Simulation summary

Task: estimate the BEEF-vdW on rev-vdW-DF2 geometries result for an ordered monolayer of the sulfonic acid C10H5F17O3S (R-SO3H → RSO3* + ½ H2, R = 1H,1H,2H,2H-perfluorodecyl) on unmodified RuAl (110) surface (remark: not checked against measurements; r2SCAN+rVV10's magnetism here may be an artefact; a small difference, which magnifies errors).
Answer: ΔE_rxn per additional molecule for a coverage change from 2.28 to 2.66 nm⁻² (exothermic if negative) -3.0 eV and ΔE_rxn per additional molecule for a coverage change from 2.66 to 3.19 nm⁻² (exothermic if negative) -2.7 eV

Task: estimate the r²SCAN on HSE06 geometries result for Ba on Hf's site next to interstitial Cu in monoclinic HfO2 (P21/c) (charge +1, spin 1, about C1 symmetry, nucleus: Ba with 8 O at 2.38 to 3.25 Å, part of the defect, 3.16 Å from the atom with the most spin) (remark: the isotropic part lacks core polarization).
Answer: isotropic ¹³⁷Ba hyperfine coupling a 47.6 MHz and anisotropic ¹³⁷Ba hyperfine parameter b (A∥ = a + 2b) 15.7 MHz

Task: estimate the optB88-vdW//rev-vdW-DF2 result for MoCl4* + SiCl3* → MoCl3* + SiCl4* on Mo/Si-terminated t-MoSi2(110) (remark: this method puts whole depositions too far uphill).
Answer: reaction energy for separately adsorbed reactants and products 0.78 eV

Task: estimate the result of a mean-field microkinetic model on r²SCAN+rVV10//rev-vdW-DF2 (worse than guessing on published processes) for Ni thermal ALD on Ni(111) with NiCl2 as the precursor and CH3CH(CH3)OH as the co-reactant (doses: 10 Pa for 2 s then 100 Pa for 10 s, with 5 s purges) (remark: this model missed its lab check; growth may be false or begin too cold, as the functionals may put it too far downhill; no growth of Ni).
Answer: net Ni GPC at 400 °C 0.015 atoms/nm²

Q: What does r²SCAN+rVV10 give for the band of the antisymmetric Mo-O stretch of O bonded to Mo and Ti (one mode per cell) at the reacting site after the step MoO2Cl* → MoO2* + Cl* (earlier: MoO2Cl2 dissociates at its bond to Cl) on bare anatase TiO2(101) (1.2 nm² cell) (remark: the product may have lower forms)?
A: The average interatomic distance in the bonds that stretch is 1.800 Å and the longitudinal Cartesian force constant between the bonded atoms is 27.6 eV/Å².

Q: What does CCSD(T)//ωB97X-D3(BJ) give for the gas-phase dissociative ionization e⁻ + GeCl3(OSiH3) → GeCl2(OSiH3) + Cl⁺ + 2 e⁻ (remark: not checked against measurements)?
A: The thermochemical onset at 0 K is 16.85 eV.

Task: estimate the harmonic transition-state theory on RPBE//rev-vdW-DF2 result for WOCl4* → WOCl3* + Cl* on I-precovered, Si-terminated tetragonal WSi2(112) (5.6 I/nm²) (simulation cell of 1.24 nm² in the surface plane) (remark: the layer has a lower arrangement that the search missed; the barrier may be too high, as the path starts above the reactants' lowest state; the saddle has no imaginary mode on a rigid slab; the surface itself rearranges; the layer rearranges into a higher form than its reference, and a lower one may exist; may include a further rebuilding of the surface; any barrier to entering the layer is left out; may be too fast, as any rise to the separated fragments isn't counted).
Answer: log10 γ (reaction probability per gas-phase collision with the surface, no blocking by the layer, 300 °C) -25.2

Q: What does r²SCAN on HSE06 geometries give for Cl on O's site next to Zn on Al's site in alpha-Al2O3 (R-3c) (charge +1, spin 1/2, about C1 symmetry, nucleus: O with 3 Al at 1.87 to 2.03 Å, with the most spin)?
A: The ¹⁷O NQCC is -10.3 MHz and the integrated spin magnetization in the atom's Voronoi volume is 0.660 electrons.

Q: What does HSE06 give for the La_Zr–V_O complex in ZrSiO4 (I41/amd) (charge +2, spin 1/2, about C1 symmetry, nucleus: Si with 4 O at 1.61 to 1.65 Å, 2.89 Å from the atom with the most spin) (remark: the defect's images may have set the spin's place; the isotropic part lacks core polarization)?
A: The isotropic part of the ²⁹Si hyperfine tensor is 11.9 MHz and the anisotropic part b of the silicon-29 hyperfine interaction (where A∥ = a + 2b) is -0.53 MHz.

Q: What does r2SCAN give for P on Ge's site next to a vacancy of Ge in α-quartz GeO2 (P3121) (charge -1, C1 symmetry, local vibrational mode: the 3rd highest of 6 found about its light atoms, in a phonon gap) (remark: further local modes may be missing)?
A: The fractional contribution of the defect's phosphorus atom to the kinetic energy of the mode is 0.29, the normalized kinetic energy distribution (KED) weight in the mode for a neighboring O atom 1.59 Å away from the defect's P is 0.21, the normalized kinetic energy distribution (KED) weight in the mode for a neighboring O atom 1.60 Å away from the defect's P is 0.20, the normalized kinetic energy distribution (KED) weight in the mode for a neighboring O atom 1.56 Å away from the defect's P is 0.14, the squared amplitude of the normalized mass-weighted eigenvector on a Ge atom close to the defect is 0.05 and the tilt of the defect P atom's oscillation direction away from the c-axis is 53 degrees.

Q: What does r²SCAN on r²SCAN+rVV10 geometries give for one Kr atom in non-crystalline GeS2 (at the bottleneck in one periodic cell, closest contact 3.22 Å between Kr of the gas and S of the glass, opening centred 1.94 Å from the nearest atom of the undisturbed structure) (remark: not checked against measurements; a learned potential made the glass)?
A: The gas permeation barrier, taken as the maximum insertion energy along the easiest path through the glass with respect to the free gas is 1.25 eV and the diffusion barrier (highest point on the lowest-barrier path through the glass, relative to the lowest-energy site) is 1.17 eV.

Q: What does PBE0-D3(BJ) on r²SCAN+rVV10 geometries give for the reaction Hf-O + CH3OH → Hf-OCH3 + H-O of one molecule with one Hf-O bond in amorphous HfSiO4 (at one 2 Å bond picked for a low transition state, with the attacked Hf bonded to 6 O, and the leaving O to 1 Si and 1 Hf at an angle of 164° to the bond) (remark: barely checked against measurements; a learned potential made the glass; other bonds change too; probably about 0.2 eV too low, to judge by coupled cluster on molecules; the search is unsure in glasses with a metal; includes the molecule's move from another atom, where it may react more easily)?
A: The transition-state energy above the molecule's lowest state beside the bond is 0.41 eV.